1. LaAlCO (space group #186): evGW0@r2SCAN computed smallest direct gap 2.437 eV
2. BaNa₂HfSe₃S (space group #8): r2SCAN meta-GGA bulk modulus 24 GPa
3. MgVI₃Br (space group #12): vdW-DF-cx largest spin moment on one atom 2.619 μB
4. bismuth niobate (space group #5), lattice fixed to that of BiVO₄: HSE06 hybrid DFT onset of strong absorption (10 per μm) 5.642 eV, reflectance at 589 nm 11.61 %, refractive index at 589 nm 2.034, extinction coefficient at 589 nm 0.000, refractive index at 193 nm 2.703, extinction coefficient at 193 nm 0.986